Calculated properties

## calcium zirconium oxide (Ca2Zr7O16) (P-1)
r2SCAN, of the electrons alone, at long wavelengths results
birefringence: 0.030
RI: 2.136

## lead hafnium oxide (Pb2HfO4) (P42/mbc)
r2SCANh, of the electrons alone, at long wavelengths results
birefringence: 0.051
RI: 2.127